Calculated properties

## Sr2ZnSnO5 (space group Cmc21)
r2SCAN meta-GGA results
shortest Zn–O distance: 1.88 Å
shortest Sn–O distance: 2.03 Å
shortest Sr–O distance: 2.46 Å

## hexagonal LaBr3 (space group P63/m)
r2SCAN+rVV10 results
shortest La–Br distance: 3.10 Å

## barium orthoborate (Ba3(BO3)2) (space group R-3c, #167)
r2SCAN meta-GGA results
shortest B–O distance: 1.39 Å
shortest Ba–O distance: 2.67 Å

## Cd5OS4 (space group I-4m2, #119)
r2SCAN meta-GGA results
shortest Cd–O distance: 2.25 Å
shortest Cd–S distance: 2.53 Å